HSE06@PBE predicts that Na5Cl3I2 (C2/m) has a computed lowest direct band-gap energy E_dir of 4.422 eV.